Simulation summary

According to r2SCAN+rVV10, a surface Mo atom (bonded to 10 Mo, and to O of the adsorbate; 0.1 Å above the adsorbate-free surface's top heavy atom; one of 2 alike) beside intact adsorbed SO2 on clean Mo(110) surface (at a coverage of 0.89/nm²) (remark: at best metastable, as a reacted form is lower) has a lower end of the Mo–Mo bond-length range of 2.64 Å, a d_max(Mo–Mo) of 3.17 Å and a Mo(surface)-O(adsorbate) bond distance of 2.11 Å.